First-principles data

ordered InP0.5Sb0.5 (R3m) by PET-MAD-S 1.6 (machine-learned potential) -> Hill shear modulus 23.82 GPa, Young's modulus (Voigt–Reuss–Hill average) 61.97 GPa, C11 86.38 GPa, C12 34.94 GPa, C13 31.25 GPa, C33 98.81 GPa